Calculated properties

At the DFT-LDA level, a (100) slab of Na₂CN₂ (disodium cyanamide) (C2/m, #12) (7.1 Å slab) shows an ionization potential (IP) of 4.23 eV.

According to HISS+SOC, the (110) surface of Ba2Nb2O7 (C2/m) (12.4 Å film) has an ionization potential (IP) of 7.77 eV.